Formula  Symmetry  Functional  ΔH_f [eV atom⁻¹]
Pb5HgSe5Te  P3m1  PET-OMat-S (machine-learned potential)  -0.4
Pt3Ni3GeSi5  Pm  SevenNet-0 (machine-learned potential)  -0.5